First-principles data

compound	symmetry	case	method	result
antiperovskite Sr$_{3}$SnO	Pm$\bar{3}$m	(001)-plane biaxial strain: -1%	TPSS	strain-induced change in total energy 1.704 meV atom⁻¹; avg. in-plane stress (+ = tension) -1.018 GPa
B4 Fe2 Mo1	Immm	(001)-plane biaxial strain: -2%	MACE-MPA-0 (machine-learned potential)	strain-induced change in total energy 12.97 meV atom⁻¹; avg. in-plane stress (+ = tension) -13.32 GPa
CoMn	P3m1	-2.4% biaxial strain in the (10-10) plane	PBEsol	density of states N(E) averaged over approximately E$_{F}$ ± 0.2 eV 1.434 states/eV per atom; mean Fermi velocity ⟨v$_{F}$⟩ 2.364 10⁵ m/s; spin polarisation near the Fermi level -0.41 %; highest spin moment of any atom 1.020 μB; strain-induced change in total energy 20.41 meV atom⁻¹; avg. in-plane stress (+ = tension) -13.72 GPa
Nb1 S5 Te1 W2	Cm	-	rev-vdW-DF2	ΔH$_{f}$ -0.89 eV per atom